Simulation summary

ωB97M-V//r2SCAN+rVV10 predicts that the reaction In(CH3)3(g) + H* → In(CH3)2* + CH4(g) (exchange with a surface group; the molecule's C atom bonds to the surface group's H atom, and the rest of the molecule stays on the surface) at a surface N atom on H-passivated InN(000-1) (H coverage of 3/4 monolayer, surface supercell of 1.30 nm²) (remark: not checked against measurements; includes a rearrangement after desorption) has a desorption energy of the gaseous product of -0.24 eV.
rev-vdW-DF2//r2SCAN+rVV10 predicts that the etch step (*Ge)SiCl3 + Cl(g) → *Ge• + SiCl4(g) (Cl• breaking the last Si-Ge back bond, from the Si side; once the site has reacted with 2 Cl2) on Si₀.₅Ge₀.₅(100)(2×1) with one Cl per dimer atom (at a site where one Si atom starts bonded to Cl at 2.07, Cl at 2.07, Cl at 2.09, Cl at 2.68, Ge at 2.55 Å, 1.22 nm² cell) (remark: not checked against measurements; includes the strain of a crowded layer; one random arrangement of the alloy; other bonds change too) has a product desorption energy of 0.30 eV.
rev-vdW-DF2//r2SCAN+rVV10 predicts that the etch step *Mo + *NH2 + HF(g) → *Mo-F + NH3(g) (HF turning NH2 into NH3; once the site has reacted with 2 HF) on β-Mo₂N (001), clean surface (surface unit cell of 1.44 nm²) (remark: not checked against measurements; a better way to the gas may need less; its electronic state is in doubt; r2SCAN+rVV10's magnetism here may be an artefact; the surface is metastable, as it has a lower form) has a product desorption energy of 1.79 eV.
HSE06-D3(BJ)//r2SCAN+rVV10 with a ωB97M-V cluster correction gives the reaction O-AlEt2* + H2 → O-AlHEt* + C2H6 (co-reactant's ligand exchange; following O-H* + AlEt3 → O-AlEt2* + C2H6; the grafted Al is bonded to one O and one OH of the surface) on α-cristobalite SiO₂(101) slab with 4.9 single Si–OH groups per square nanometer of surface (1.63 nm² surface cell) (remark: not checked against measurements; includes a rearrangement after desorption) a desorption energy of the gas-phase product of -0.34 eV.
r2SCAN+rVV10 predicts that the etch step *Sn + *OH + HCl(g) → *Sn-Cl + H2O(g) (HCl turning OH into H2O; once the site has reacted with 1 HCl) on clean (110) face of SnO₂ in the tetragonal rutile structure (1.29 nm² supercell) (remark: not checked against measurements; a better way to the gas may need less; sensitive to the slab's thickness) has a desorption energy of the gas-phase product of 2.27 eV.
HSE06-D3(BJ)//r2SCAN+rVV10 predicts that the etch step (*N)2(*NH)Si(NH2) + HF(g) + NH3(g) → (*N)(*NH)SiF(NH2) + *NH + NH3(g) (HF breaking the Si-N back bond (to *N), with NH3 as the proton's relay) on β-Si₃N₄(0001) terminated with 6.0 NH₂/nm² and 6.0 NH/nm² (surface unit cell of 1.50 nm²) (remark: not checked against measurements; a better way to the gas may need less) has a product desorption energy of 0.31 eV.
rev-vdW-DF2//r2SCAN+rVV10 predicts that the etch step (*Si)2(*SiH)SiF + HF(g) + H2O(g) → (*Si)(*SiH)SiF2 + *SiH + H2O(g) (HF breaking the Si-Si back bond, with H2O as the proton's relay; doped with P; P in place of a subsurface Si, two bonds from the site) on Si(100)(2×1) with two H atoms per dimer (one on each Si) (1.18 nm² supercell) (remark: not checked against measurements; a better way to the gas may need less; for very heavy doping, and the dopant's effect is uncertain by about 0.1 eV) has a desorption energy of the gas-phase product of 0.37 eV.
RPBE//r2SCAN+rVV10 gives the reaction O-H* + Mn(EtCp)2 → O-Mn(EtCp)* + EtCpH (first ligand exchange) on monoclinic HfO₂(-111) with hydroxyl coverages of 2.3 OH/nm² (terminal) and 2.3 OH/nm² (bridging) (surface cell area 1.31 nm²) (remark: not checked against measurements) a desorption energy of the gaseous product of -1.07 eV.